Calculated properties

- Al4As2PSb [Pm, No. 6]: PBEsol0 (remark: doubtful: it includes the strain energy of another functional's geometry) ΔH_mix relative to Al4As3Sb (Pmm2) and Al4P3Sb (Pmm2) 3.988 meV/atom